Simulation summary

Si(100)(2×1) with H–Si–Si–H dimers after taking up 0.8 × 10¹⁴ HCl/cm², recoil ejection of Cl from the surface, chlorine at the very top of the slab, attached through 1 Cl–Si bond, recoiling perpendicularly outward, 0 K, 1.18 nm² cell; r²SCAN molecular dynamics (remark: this method missed its lab check on differences between elements' cohesive energies; from the kinematics of one elastic head-on hit from behind, so not a sputtering threshold); incident He ion energy E_i at which T_max reaches the recoil threshold 13.5 eV; incident Ne ion energy E_i at which T_max reaches the recoil threshold 5.33 eV; incident Ar ion energy E_i at which T_max reaches the recoil threshold 4.95 eV; incident Kr ion energy E_i at which T_max reaches the recoil threshold 5.90 eV; incident Xe ion energy E_i at which T_max reaches the recoil threshold 7.36 eV; electron beam energy at the knock-on threshold 74.2 keV